Calculated properties

* the reaction CH3OH* → CH2OH* + H* on Mo(321) precovered with 1.8 acac per nm², 1.67 nm² cell, acac: acetylacetonate: rev-vdW-DF2 (remark: this method missed its lab check on clean surfaces' barriers; the layer has a lower arrangement that the search missed; the clean surface's cell may differ in width) transition-state energy relative to that on the clean surface, both referenced to the gas phase 0.02 eV
* the reaction CH3OH* → CH3O* + H* on Ru(0001) precovered with 1.3 dmpd per nm², 1.59 nm² cell, dmpd: 2,4-dimethylpentadienyl: RPBE//rev-vdW-DF2 (remark: the clean surface's cell may differ in width) transition-state energy relative to that on the clean surface, both referenced to the gas phase -0.03 eV
* the reaction Rh(acac)(CO)2* → Rh(CO)2* + acac* on Rh(111) precovered with 15.9 Zn per nm², 1.57 nm² cell, acac: acetylacetonate: r²SCAN+rVV10//rev-vdW-DF2 (remark: the same calculation in rev-vdW-DF2 missed its lab check on clean surfaces' barriers; the saddle is mainly another motion than the bond's breaking; the slab's lower magnetic state isn't used; it binds differently on the clean surface) transition-state energy relative to that on the clean surface, both referenced to the gas phase 1.89 eV
* CH₃CH(CH₃)OH* dissociation to CH₃CH(CH₂)OH* and H* on the Ir(111) surface at a Cp precoverage of 1.9 nm⁻², surface cell area 1.61 nm²: r²SCAN+rVV10//rev-vdW-DF2 (remark: the same calculation in rev-vdW-DF2 missed its lab check on clean surfaces' barriers; the layer has a lower arrangement that the search missed; it binds differently on the clean surface; the clean surface's cell may differ in width) transition-state energy relative to that on the clean surface, both referenced to the gas phase 0.36 eV